DFT results

When a Mg atom occupying a Cr lattice site in rhombohedral NaCrSe2 (R-3m, No. 166) (25% Mg) is calculated with DFT-PBEsol (remark: doubtful: the moment doesn't fit the electron count, so bands are partly filled on this k-mesh), the net magnetic moment of the simulation cell (spin only) is 8.249 Bohr magnetons and the highest spin magnetic moment among all atomic sites is 2.866 Bohr magnetons. When a N atom occupying an O lattice site (next to 2 Fe and 1 Nb) in orthorhombic FeNbO4 (Cmmm, No. 65) (under +2% of biaxial strain in the (001) plane ({001} on the underlying tetragonal axes), 1 in 16) is calculated with DFT-PBEsol (remark: not the ground state), the net magnetic moment of the simulation cell (spin only) is 17 Bohr magnetons and the highest spin magnetic moment among all atomic sites is 3.589 Bohr magnetons.